Simulation summary

Crystal & Space group & Case & Theory & Remark & Highest optical phonon frequency at Γ [1/cm] \\
\hline
tetragonal Ti2PdRh5 & I4/mmm & - & PET-OMAD-S (machine-learned potential) & without LO-TO splitting & 268 \\
CrCo3S4 & P-43m & - & PET-OMat-S (machine-learned potential) & without LO-TO splitting & 461 \\
trigonal ordered Al0.5In0.5CrO4 & P-3m1 & - & SevenNet-l3i5 (machine-learned potential) & without LO-TO splitting & 996 \\
Mn16PbGe & C2/m & - & DFT-PBEsol & without LO-TO splitting & 340 \\
rhombohedral Mg2YPO6 & R3 & - & SevenNet-l3i5 (machine-learned potential) & without LO-TO splitting & 744 \\
hexagonal Ru3Ge & P63/mmc & - & MACE-MPA-0 (machine-learned potential) & without LO-TO splitting & 212 \\
trigonal RaMgSbH & P3m1 & - & DFT-PBEsol & without LO-TO splitting & 978 \\
rhombohedral BaLa2SnO6 & R-3 & - & DFT (LDA) & without LO-TO splitting & 616 \\
triclinic C6F8O4 & P-1 & P = 4.5 GPa & HSE06+D3(BJ) & without LO-TO splitting & 1882 \\
rhombohedral Ga4BN2As3 & R3m & - & PET-OMAD-S (machine-learned potential) & without LO-TO splitting & 706 \\
LaRu2AsP & I4mm & - & PET-OMat-S (machine-learned potential) & without LO-TO splitting & 342 \\
tetragonal Bi2MnAlO6 & P4/mmm & - & SevenNet-0 (machine-learned potential) & without LO-TO splitting & 577 \\
cubic Co2O3 & Ia-3 & - & DFT-PBEsol & without LO-TO splitting & 696 \\
rhombohedral Co2PtAl4 & R-3m & - & DFT-HSE06 & without LO-TO splitting & 384 \\
tetragonal Ga4BP5 & I-4m2 & - & GFN1-xTB (tight binding) & without LO-TO splitting & 572 \\
cubic PbZrS3 & Pm-3m & - & DFT-PBEsol & without LO-TO splitting & 363 \\
Mn2Se3 & P21/m & - & MACE-MPA-0 (machine-learned potential) & without LO-TO splitting & 220 \\
orthorhombic MnFe5Ni6 & Cmmm & - & DFT-r2SCAN & without LO-TO splitting & 301 \\
V4W5 & C2/m & - & PET-OMat-S (machine-learned potential) & without LO-TO splitting & 284 \\
trigonal Eu2CuH6 & P-3m1 & - & DFT-PBEsol & without LO-TO splitting & 1191 \\
rhombohedral LiTaSe3 & R3c & - & MACE-MPA-0 (machine-learned potential) & without LO-TO splitting & 270 \\
VSn2O6 & P42/mnm & - & PET-OMat-S (machine-learned potential) & not the ground state; without LO-TO splitting & 723 \\
orthorhombic Ti5Ga & Cmmm & - & DFT-PBEsol & without LO-TO splitting & 260 \\
WPdNi2Ge2 & P4mm & - & DFT-HSE06 & without LO-TO splitting & 293 \\
tetragonal CaIrFeP2 & I-4m2 & - & DFT-PBEsol & without LO-TO splitting & 420 \\
Sr3Zn6Al3PbGe2 & Fmm2 & - & PET-OMat-S (machine-learned potential) & without LO-TO splitting & 298 \\
ZnAl2SnN4 & I-42m & - & optPBE-vdW & without LO-TO splitting & 649 \\
RbAgSiCl6 & P312 & - & SevenNet-0+D3(BJ) (machine-learned potential) & without LO-TO splitting & 463 \\
triclinic BiSb3P4Te4 & P1 & - & r2SCAN+D3(BJ) & without LO-TO splitting & 414 \\
rhombohedral CsBiS2 & R3m & - & DFT-r2SCAN & without LO-TO splitting & 252 \\
rhombohedral AuCuBr6 & R-3 & - & SevenNet-l3i5 (machine-learned potential) & without LO-TO splitting & 174 \\
TaAlCo3Ni & R3m & - & EAM (force field) & without LO-TO splitting & 411 \\